Simulation summary

Compound & Space group & Case & Method & Remark & Result \\
\hline
gaseous TiCpCl2⁺ & - & singlet, cation of: dichloro(cyclopentadienyl)titanium & ωB97X-D3(BJ) & - & Hirshfeld charge on Ti 0.60 e; cyclopentadienyl Hirshfeld charge q(Cp) 0.48 e; Hirshfeld partial charge on each chlorine atom -0.04 e \\
Zr$_{4}$Al$_{3}$ & P6/mmm, no. 191 & antisite–interstitial pair (Al_Zr + Zr_i), most stable configuration found & r2SCAN + dilute-defect thermodynamics with r2SCAN vibrations & not checked against measurements; uses lower magnetic states in which it wasn't relaxed & log10 of the equilibrium defect site fraction (per lattice site) at 400 °C, on-stoichiometry -30.6; lg c$_{d}$ at thermal equilibrium, 400 °C, +0.2 at.% Al off stoichiometry, c$_{d}$ per lattice site -25.9; lg c$_{d}$ at thermal equilibrium, 400 °C, +0.2 at.% Zr off stoichiometry, c$_{d}$ per lattice site -35.3 \\